Relaxed structures from a DFT study of Mg on Hf's site next to Ta on Hf's site in HfZrO4 (Pc)

They can include metastable forms and reference structures, such as a clean host or a free molecule. Learned potentials proposed many of the starting structures, and made any amorphous part.

A periodic cell (Hf50MgO208TaZr52, charge -2, net moment 1 μB), relaxed in r2SCAN:
312
Lattice="-5.2655 -15.1533 0 0.046 5.0511 -15.2341 15.7811 0 5.078" pbc="T T T"
O -3.81 -10.294 -13.967
O -1.167 -4.862 -13.968
O 1.465 -0.188 -13.967
O -1.167 0.188 -13.972
O 0.725 -7.953 -13.419
O -1.906 -7.216 -13.411
O 0.728 -2.884 -13.415
O -1.908 -2.165 -13.416
O 0.723 2.166 -13.413
O 3.353 2.885 -13.413
Zr -2.756 -8.919 -12.694
Zr 2.531 -8.949 -12.746
Zr -0.109 -6.241 -12.699
Zr -2.751 -3.867 -12.687
Zr 2.517 -3.882 -12.7
Zr -0.12 -1.185 -12.693
Zr 5.146 -1.18 -12.693
Zr 2.51 1.183 -12.691
Zr 5.14 3.871 -12.694
O -4.008 -10.29 -11.413
O 1.271 -10.294 -11.42
O -1.371 -9.912 -11.414
O 3.908 -9.896 -11.422
O 1.257 -5.24 -11.413
O 6.533 -5.244 -11.405
O -1.373 -4.865 -11.415
O 3.887 -4.85 -11.399
O 1.254 -0.188 -11.412
O 6.524 -0.187 -11.415
O 3.889 0.19 -11.412
O 9.149 0.185 -11.419
O 11.788 4.852 -11.405
O -3.318 -7.91 -10.862
O 1.956 -7.916 -10.859
O -0.682 -7.241 -10.862
O 1.945 -2.859 -10.863
O 7.21 -2.862 -10.861
O -0.687 -2.192 -10.869
O 4.583 -2.186 -10.857
O 9.845 -2.191 -10.861
O 1.948 2.191 -10.861
O 7.212 2.193 -10.868
O 12.481 2.185 -10.855
O 4.579 2.862 -10.854
O 9.831 2.86 -10.902
O 7.238 -7.934 -10.8
O 4.592 -7.218 -10.814
Hf -2.425 -11.275 -10.154
Hf 0.224 -8.926 -10.164
Hf 5.479 -8.924 -10.158
Hf 10.727 -8.931 -10.159
Hf -2.424 -6.222 -10.153
Hf 2.839 -6.233 -10.153
Hf 0.207 -3.875 -10.156
Hf 5.469 -3.883 -10.154
Hf 10.736 -3.881 -10.156
Hf 2.838 -1.177 -10.155
Hf 8.102 -1.176 -10.16
Hf 13.365 -1.171 -10.161
Hf 5.473 1.175 -10.158
Hf 10.728 1.193 -10.173
Hf 8.12 3.885 -10.174
Hf 13.363 3.887 -10.162
Hf 8.105 -6.228 -10.145
Hf 0.199 1.172 -10.149
O -3.808 -10.293 -8.889
O 1.456 -10.295 -8.893
O 6.715 -10.294 -8.881
O -1.174 -9.911 -8.892
O 4.085 -9.909 -8.891
O 9.343 -9.907 -8.886
O 1.453 -5.241 -8.888
O 6.717 -5.242 -8.88
O 11.983 -5.242 -8.885
O -1.176 -4.862 -8.89
O 4.086 -4.857 -8.876
O 9.354 -4.86 -8.883
O 1.459 -0.189 -8.89
O 6.721 -0.189 -8.89
O 11.981 -0.189 -8.898
O 4.09 0.19 -8.889
O 9.35 0.193 -8.9
O 8.613 2.885 -8.355
O 0.713 -7.938 -8.334
O 5.969 -7.944 -8.312
O 11.239 -7.936 -8.331
O -1.919 -7.217 -8.334
O 3.336 -7.21 -8.315
O 8.608 -7.209 -8.313
O 0.714 -2.884 -8.337
O 5.977 -2.884 -8.337
O 11.246 -2.885 -8.341
O 3.344 -2.164 -8.333
O 8.61 -2.167 -8.344
O 0.72 2.163 -8.333
O 5.978 2.165 -8.339
O 11.238 2.169 -8.35
O 3.347 2.888 -8.333
O 13.877 2.887 -8.342
Zr -0.129 -11.282 -7.618
Zr 5.132 -11.282 -7.614
Zr -2.764 -8.922 -7.614
Zr 2.5 -8.923 -7.613
Zr 7.757 -8.917 -7.605
Zr -0.133 -6.232 -7.614
Zr 5.128 -6.238 -7.604
Zr 10.396 -6.232 -7.604
Zr 2.499 -3.87 -7.612
Zr 7.765 -3.867 -7.609
Zr -0.14 -1.179 -7.61
Zr 5.136 -1.182 -7.612
Zr 10.398 -1.179 -7.629
Zr 2.503 1.181 -7.614
Zr 7.768 1.188 -7.617
Zr 13.026 1.184 -7.626
Zr 15.654 3.869 -7.612
O 11.776 -0.19 -6.351
O -4.019 -10.292 -6.337
O 1.242 -10.288 -6.338
O 6.501 -10.29 -6.328
O -1.388 -9.915 -6.336
O 3.874 -9.911 -6.33
O 9.136 -9.918 -6.329
O 1.238 -5.236 -6.333
O 6.505 -5.239 -6.327
O 11.77 -5.233 -6.327
O -1.391 -4.868 -6.337
O 3.871 -4.863 -6.327
O 9.135 -4.863 -6.328
O 1.251 -0.192 -6.337
O 6.508 -0.186 -6.335
O 3.879 0.188 -6.335
O 9.142 0.185 -6.347
O 14.404 0.192 -6.34
O -3.329 -12.968 -5.783
O -0.702 -12.293 -5.786
O -3.334 -7.916 -5.782
O 1.929 -7.911 -5.781
O 7.196 -7.912 -5.774
O -0.704 -7.244 -5.785
O 4.564 -7.243 -5.769
O 9.831 -7.242 -5.776
O 1.927 -2.859 -5.782
O 7.189 -2.852 -5.798
O 12.464 -2.858 -5.78
O -0.715 -2.188 -5.792
O 4.558 -2.193 -5.788
O 9.832 -2.195 -5.809
O 7.192 2.196 -5.796
O 12.461 2.198 -5.814
O 9.819 2.852 -5.81
O 15.099 2.86 -5.786
Hf -2.442 -11.279 -5.079
Hf 2.833 -11.281 -5.068
Hf 8.083 -11.284 -5.061
Hf 0.192 -8.929 -5.075
Hf 5.455 -8.94 -5.053
Hf 10.72 -8.931 -5.073
Hf -2.446 -6.225 -5.078
Hf 2.824 -6.228 -5.07
Hf 8.087 -6.225 -5.064
Hf 0.178 -3.866 -5.078
Hf 5.459 -3.874 -5.072
Hf 10.72 -3.864 -5.059
Hf 2.823 -1.173 -5.077
Hf 8.1 -1.174 -5.074
Hf 13.352 -1.162 -5.072
Hf 0.185 1.171 -5.081
Hf 5.461 1.176 -5.073
Hf 10.724 1.17 -5.09
O -3.829 -10.296 -3.812
O 1.436 -10.292 -3.815
O 6.722 -10.276 -3.808
O -1.195 -9.915 -3.811
O 4.075 -9.929 -3.793
O 9.346 -9.912 -3.806
O 1.436 -5.24 -3.809
O 6.707 -5.232 -3.799
O 11.975 -5.243 -3.806
O -1.199 -4.864 -3.814
O 4.07 -4.859 -3.807
O 9.345 -4.874 -3.809
O 1.431 -0.192 -3.813
O 6.709 -0.191 -3.806
O 11.962 -0.18 -3.833
O 4.067 0.19 -3.812
O 9.343 0.198 -3.823
O 14.607 0.178 -3.815
O -4.571 -12.992 -3.251
O 0.684 -12.99 -3.26
O -1.943 -12.267 -3.257
O 3.316 -12.284 -3.276
O 8.609 -12.276 -3.264
O 0.696 -7.936 -3.258
O 11.232 -7.939 -3.255
O -1.936 -7.22 -3.258
O 8.597 -7.221 -3.253
O 0.69 -2.885 -3.257
O 5.956 -2.876 -3.268
O 3.322 -2.165 -3.256
O 8.61 -2.194 -3.309
O 13.861 -2.168 -3.262
O 11.235 2.183 -3.311
O 5.96 -7.925 -3.25
O 3.33 -7.215 -3.248
O 11.226 -2.889 -3.241
Zr -2.788 -13.971 -2.538
Zr -0.144 -11.291 -2.534
Zr 5.101 -11.347 -2.464
Zr 10.374 -11.294 -2.533
Zr -2.782 -8.923 -2.538
Zr 2.491 -8.929 -2.533
Zr 7.745 -8.924 -2.529
Zr -0.151 -6.234 -2.537
Zr 5.122 -6.223 -2.526
Zr 10.382 -6.235 -2.533
Zr 2.48 -3.866 -2.536
Zr 13.007 -3.86 -2.527
Zr 7.759 -3.839 -2.52
Zr -0.168 -1.178 -2.545
Zr 5.12 -1.18 -2.531
Zr 10.395 -1.147 -2.498
Zr 7.757 1.168 -2.511
Zr 12.966 1.186 -2.487
O 1.228 -10.292 -1.262
O 6.482 -10.264 -1.254
O -1.406 -9.914 -1.257
O 9.12 -9.919 -1.254
O 1.221 -5.238 -1.256
O 11.757 -5.249 -1.253
O -1.411 -4.861 -1.262
O 3.854 -4.856 -1.255
O 9.125 -4.876 -1.258
O 1.22 -0.191 -1.259
O 11.804 -0.237 -1.28
O 9.015 0.03 -1.323
O 3.845 0.187 -1.258
O 14.414 0.206 -1.258
O 3.853 -9.888 -1.242
O 6.489 -5.22 -1.243
O 6.461 -0.197 -1.24
O 7.183 -12.922 -0.755
O -3.354 -12.967 -0.701
O 1.888 -12.97 -0.705
O -0.729 -12.298 -0.71
O 4.502 -12.305 -0.739
O 9.834 -12.281 -0.694
O 1.912 -7.906 -0.706
O 7.175 -7.897 -0.704
O -0.72 -7.243 -0.707
O 4.55 -7.227 -0.696
O 9.813 -7.248 -0.701
O 1.906 -2.862 -0.705
O 12.449 -2.881 -0.686
O 7.17 -2.81 -0.728
O -0.722 -2.187 -0.707
O 4.53 -2.191 -0.703
O 9.787 -2.213 -0.699
Hf 0.166 -13.989 -0.003
Hf -2.46 -11.277 0.001
Hf 2.843 -11.31 0.002
Hf 8.052 -11.3 -0.004
Hf 0.181 -8.935 0
Hf 5.433 -8.926 0.005
Hf 10.701 -8.937 0.001
Hf 2.807 -6.223 0.002
Hf 8.071 -6.223 0.003
Hf 0.167 -3.874 -0.002
Hf 5.446 -3.857 0.007
Hf 10.704 -3.875 0.005
Hf 2.795 -1.172 -0.002
Ta 8.097 -1.148 0.018
Hf 13.294 -1.135 -0.013
Mg 5.481 -13.904 0.108
O 9.26 0.224 1.25
O -1.231 -14.961 1.267
O 1.412 -10.293 1.265
O 6.685 -10.288 1.267
O 4.052 -9.902 1.272
O 9.324 -9.9 1.277
O 6.693 -5.235 1.273
O 11.949 -5.248 1.27
O 4.053 -4.858 1.266
O 9.316 -4.858 1.27
O 6.651 -0.253 1.27
O 11.952 -0.206 1.289
O 14.575 0.194 1.259
O 8.587 -12.264 1.821
O 5.948 -7.932 1.829
O 11.214 -7.939 1.822
O 3.311 -7.214 1.826
O 8.578 -7.215 1.826
O 5.937 -2.901 1.84
O 11.195 -2.886 1.825
O 13.842 -2.167 1.825
O 8.56 -2.143 1.763
O 5.965 -12.973 1.949
O 3.297 -12.24 1.852
Zr 7.7 -13.97 2.529
Zr 10.358 -11.287 2.538
Zr 7.734 -8.927 2.54
Zr 10.366 -6.235 2.54
Zr 7.737 -3.858 2.541
Zr 12.987 -3.854 2.536
Zr 10.366 -1.116 2.47
Zr 5.103 -11.3 2.55
O 11.745 -10.293 3.821
O 9.113 -9.911 3.827
O 11.734 -5.238 3.819
O 14.377 0.192 3.82
O 9.804 -12.283 4.381
O 12.429 -7.912 4.367
